CaNi6Be6 (space group I4/mmm)
functional: r²SCAN
formation energy from the elements: -0.31 eV/atom

Ni2SrP2 (space group I4/mmm, #139)
functional: r²SCAN
formation energy from the elements: -0.87 eV/atom